{"formula": "LaPt₂Ge₂", "sg": "P2₁/c, no. 14", "case": "(302) face", "xc": "DFT-r2SCAN", "specific surface energy [J/m2]": 1.13}
{"formula": "Mn₂Pd₇Sn₃", "sg": "I4/mmm, no. 139", "case": "(114) face", "xc": "DFT-r2SCAN", "specific surface energy [J/m2]": 1.26}
{"formula": "GaSn₁₆(BF₄)₇F₂₈", "sg": "Cm, no. 8", "case": "(201̄) face", "xc": "r²SCAN+rVV10", "specific surface energy [J/m2]": 0.21}
{"formula": "MoAs", "sg": "P6̄m2, no. 187", "case": "(112̄2) face", "xc": "DFT-r2SCAN", "specific surface energy [J/m2]": 1.72}
{"formula": "CuHf₆N₄", "sg": "P3̄m1, no. 164", "case": "(0001) face", "xc": "DFT-r2SCAN", "specific surface energy [J/m2]": 1.99}
{"formula": "Hf₂AuAl₃", "sg": "R3̄m, no. 166", "case": "(0001) face", "xc": "DFT-r2SCAN", "specific surface energy [J/m2]": 1.87}
{"formula": "MoCrB₂", "sg": "Amm2, no. 38", "case": "(111) face, no spin", "xc": "DFT-r2SCAN", "specific surface energy [J/m2]": 2.74}
{"formula": "YZnAsO", "sg": "P4/nmm, no. 129", "case": "(102) face", "xc": "DFT-r2SCAN", "specific surface energy [J/m2]": 0.74}
{"formula": "SrPb₃S₄", "sg": "Cmmm, no. 65", "case": "(021) face", "xc": "r²SCAN+rVV10", "specific surface energy [J/m2]": 0.39}
{"formula": "La₁₆MoPd₁₅Sb₃₂", "sg": "I4̄2m, no. 121", "case": "(110) face", "xc": "r²SCAN+rVV10", "specific surface energy [J/m2]": 1.05}
{"formula": "Sc₃Se₂S₂", "sg": "C2/m, no. 12", "case": "(311̄) face", "xc": "DFT-PBEsol", "specific surface energy [J/m2]": 0.52}
{"formula": "W₂MnB₂", "sg": "P4/mbm, no. 127", "case": "(211) face", "xc": "DFT-r2SCAN", "specific surface energy [J/m2]": 3.23}
{"formula": "Zr₈Sn₄CN₃", "sg": "P3̄m1, no. 164", "case": "(101̄2) face", "xc": "DFT-r2SCAN", "remark": "perhaps lowered by a distortion", "specific surface energy [J/m2]": 1.49}
{"formula": "C36 MgNi2", "sg": "P63/mmc", "case": "(10-10) surface", "xc": "DFT-r2SCAN", "specific surface energy [J/m2]": 1.83}
{"formula": "Ag₂HgSiTe₄", "sg": "I4̄, no. 82", "case": "(100) face", "xc": "r²SCAN+rVV10", "specific surface energy [J/m2]": 0.42}
{"formula": "Ru₂Ge", "sg": "Pnma, no. 62", "case": "(010) face", "xc": "DFT-r2SCAN", "specific surface energy [J/m2]": 2.02}